Simulation summary

Formula & Symmetry & Case & Functional & Result \\
\hline
monoclinic Sb4S3Te3 (010) & C2/m, No. 12 & 6.1 Å slab & LDA & mean nearest-neighbour distance 2.601 angstrom; slab thickness d between the centres of the outermost atoms 4.101 angstrom; minimum distance between any two atoms 2.412 angstrom \\
In2GaP3 & P3m1 & (11-20) surface, 4.1 Å film & GGA-PBEsol & mean nearest-neighbour distance 2.390 angstrom; slab thickness d between the centres of the outermost atoms 2.656 angstrom; minimum distance between any two atoms 2.288 angstrom \\
orthorhombic Cu2ClI (010) & Pmc21, No. 26 & 7.0 Å slab & GGA-PBE & mean nearest-neighbour distance 2.376 angstrom; slab thickness d between the centres of the outermost atoms 3.730 angstrom; minimum distance between any two atoms 2.245 angstrom \\
monoclinic TaMo3N4 (010) & C2/m, No. 12 & 5.7 Å slab & GGA-PBEsol & mean nearest-neighbour distance 2.037 angstrom; slab thickness d between the centres of the outermost atoms 4.079 angstrom; minimum distance between any two atoms 1.993 angstrom \\
rhombohedral Zn2STe (11-20) & R3m, No. 160 & 6.2 Å slab & GGA-PBE & mean nearest-neighbour distance 2.387 angstrom; slab thickness d between the centres of the outermost atoms 4.754 angstrom; minimum distance between any two atoms 2.279 angstrom \\
rock-salt ScC & Fm-3m & (001) surface, 18.5 Å film & r²SCAN & mean nearest-neighbour distance 2.318 angstrom; slab thickness d between the centres of the outermost atoms 16.32 angstrom; minimum distance between any two atoms 2.297 angstrom \\
monoclinic CdHg2Zn2Te5 (010) & Cm, No. 8 & 4.4 Å slab & LDA & mean nearest-neighbour distance 2.605 angstrom; slab thickness d between the centres of the outermost atoms 3.160 angstrom; minimum distance between any two atoms 2.523 angstrom \\
trigonal magnesium germanium nitride (11-20) & P3m1, No. 156 & 8.1 Å slab & GGA-PBE & mean nearest-neighbour distance 1.872 angstrom; slab thickness d between the centres of the outermost atoms 6.927 angstrom; minimum distance between any two atoms 1.741 angstrom \\
RuC2 & Pmmn & (100) surface, 6.4 Å film & r²SCAN & mean nearest-neighbour distance 1.632 angstrom; slab thickness d between the centres of the outermost atoms 4.971 angstrom; minimum distance between any two atoms 1.330 angstrom \\
Nb6AsP5 & Imm2 & (010) surface, 15.1 Å film & GGA-PBEsol & mean nearest-neighbour distance 2.493 angstrom; slab thickness d between the centres of the outermost atoms 13.38 angstrom; minimum distance between any two atoms 2.428 angstrom \\
trigonal SnSi4C3Ge2 (11-20) & P3m1, No. 156 & 6.9 Å slab & GGA-PBEsol & mean nearest-neighbour distance 1.981 angstrom; slab thickness d between the centres of the outermost atoms 6.948 angstrom; minimum distance between any two atoms 1.787 angstrom \\
C & R-3m & sheet, 3 layers & rev-vdW-DF2 & mean nearest-neighbour distance 1.423 angstrom; vertical height h between the lowest and highest atoms 6.838 angstrom; average spacing between adjacent layers 3.419 angstrom \\
trigonal InGaSSe & P3m1, No. 156 & atomically thin sheet, 3-layer & PBE+D3(BJ) & mean nearest-neighbour distance 2.511 angstrom; vertical height h between the lowest and highest atoms 21.20 angstrom; average spacing between adjacent layers 8.083 angstrom \\
triclinic BaFe2P2O8 (100) & P-1, No. 2 & 12.1 Å slab & GGA-PBE & mean nearest-neighbour distance 1.718 angstrom; slab thickness d between the centres of the outermost atoms 11.30 angstrom; minimum distance between any two atoms 1.523 angstrom \\
tetragonal Ce2BiO2 (101) & I4/mmm, No. 139 & 7.6 Å slab & GGA-PBEsol & mean nearest-neighbour distance 2.425 angstrom; slab thickness d between the centres of the outermost atoms 5.932 angstrom; minimum distance between any two atoms 2.172 angstrom \\
Sc6Se3Te4S2 & - & atomically thin sheet & GGA-PBEsol & mean nearest-neighbour distance 2.637 angstrom; vertical height h between the lowest and highest atoms 6.559 angstrom; lattice parameter a 6.779 angstrom; b 11.76 angstrom; average distance d_avg from Te to the 3 nearest atoms 2.877 angstrom; average distance d_avg from S to the 3 nearest atoms 2.632 angstrom \\
Ga3PSb2 & Imm2 & (100) surface, 4.2 Å film & r²SCAN & mean nearest-neighbour distance 2.406 angstrom; slab thickness d between the centres of the outermost atoms 2.903 angstrom; minimum distance between any two atoms 2.291 angstrom \\
tetragonal IrPt4 (001) & I4/m, No. 87 & 3.9 Å slab & GGA-PBE & mean nearest-neighbour distance 2.654 angstrom; slab thickness d between the centres of the outermost atoms 1.949 angstrom; minimum distance between any two atoms 2.654 angstrom \\
monoclinic AuBiTe4 (100) & P2/m, No. 10 & 11.7 Å slab & GGA-PBEsol & mean nearest-neighbour distance 2.788 angstrom; slab thickness d between the centres of the outermost atoms 9.493 angstrom; minimum distance between any two atoms 2.689 angstrom \\
orthorhombic VW2Si6 (001) & Fmmm, No. 69 & 20.4 Å slab & GGA-PBE & mean nearest-neighbour distance 2.560 angstrom; slab thickness d between the centres of the outermost atoms 18.20 angstrom; minimum distance between any two atoms 2.497 angstrom \\
orthorhombic TiNiSi (010) & Pnma, No. 62 & 3.7 Å slab & GGA-PBE & mean nearest-neighbour distance 2.352 angstrom; slab thickness d between the centres of the outermost atoms 2.177 angstrom; minimum distance between any two atoms 2.342 angstrom \\
monoclinic Cs4PdNiSb4 (010) & C2/m, No. 12 & 15.1 Å slab & GGA-PBEsol & mean nearest-neighbour distance 2.951 angstrom; slab thickness d between the centres of the outermost atoms 13.83 angstrom; minimum distance between any two atoms 2.491 angstrom \\
rhombohedral SnPbGe2 (11-20) & R3m, No. 160 & 6.7 Å slab & GGA-PBE & mean nearest-neighbour distance 2.747 angstrom; slab thickness d between the centres of the outermost atoms 5.293 angstrom; minimum distance between any two atoms 2.707 angstrom \\
trigonal SnSSe & P3m1, No. 156 & atomically thin sheet, 4-layer & PBE+D3(BJ) & mean nearest-neighbour distance 2.642 angstrom; vertical height h between the lowest and highest atoms 20.92 angstrom; average spacing between adjacent layers 5.965 angstrom \\
orthorhombic Sc2AlN3 (001) & Immm, No. 71 & 13.9 Å slab & GGA-PBE & mean nearest-neighbour distance 2.108 angstrom; slab thickness d between the centres of the outermost atoms 12.09 angstrom; minimum distance between any two atoms 1.978 angstrom \\
hexagonal boron nitride & P-6m2, No. 187 & atomically thin sheet, 4-layer & rev-vdW-DF2 & mean nearest-neighbour distance 1.449 angstrom; vertical height h between the lowest and highest atoms 9.794 angstrom; average spacing between adjacent layers 3.264 angstrom \\
Cu3Ni & - & (111) film, about 8 Å thick, with Pt for the outermost Cu & GGA-PBEsol & mean nearest-neighbour distance 2.488 angstrom; vertical height h between the lowest and highest atoms 6.431 angstrom; first-neighbor distance from a substitutional site to the film's host atoms 2.503 angstrom \\
rhombohedral InBAs2 (11-20) & R3m, No. 160 & 5.7 Å slab & GGA-PBEsol & mean nearest-neighbour distance 2.140 angstrom; slab thickness d between the centres of the outermost atoms 4.544 angstrom; minimum distance between any two atoms 1.791 angstrom \\
trigonal Al3BiAsSb (11-20) & P3m1, No. 156 & 4.3 Å slab & r²SCAN & mean nearest-neighbour distance 2.532 angstrom; slab thickness d between the centres of the outermost atoms 3.079 angstrom; minimum distance between any two atoms 2.392 angstrom \\
tetragonal TiCoNiSi6 (100) & I4mm, No. 107 & 3.6 Å slab & LDA & mean nearest-neighbour distance 2.313 angstrom; slab thickness d between the centres of the outermost atoms 2.362 angstrom; minimum distance between any two atoms 2.216 angstrom \\
rhombohedral BaZrPI (11-20) & R3m, No. 160 & 8.1 Å slab & GGA-PBEsol & mean nearest-neighbour distance 2.758 angstrom; slab thickness d between the centres of the outermost atoms 7.437 angstrom; minimum distance between any two atoms 2.462 angstrom \\
trigonal AuCuSnBi (11-20) & P3m1, No. 156 & 4.4 Å slab & GGA-PBE & mean nearest-neighbour distance 2.621 angstrom; slab thickness d between the centres of the outermost atoms 2.659 angstrom; minimum distance between any two atoms 2.588 angstrom \\